First-principles data

GaAl5N6 (P31m), (10-10) surface, 14.1 Å film by PBE+D3 → calculated band gap 2.9 eV